First-principles data

Task: estimate the r2SCAN+rVV10 result for a surface W atom (bonded to 10 W, and to C of the adsorbate; level with the adsorbate-free surface's top heavy atom; one of 2 alike) beside the adsorbed product of the step AlMe3 → AlMe2* + Me* on bare W(110) (coverage 0.88 per nm²) (remark: the product may have lower forms).
Answer: minimum bond distance r_min(W–W) 2.68 angstrom, upper end of the W–W bond-length range 3.20 angstrom and bond length between surface W and adsorbate C 2.28 angstrom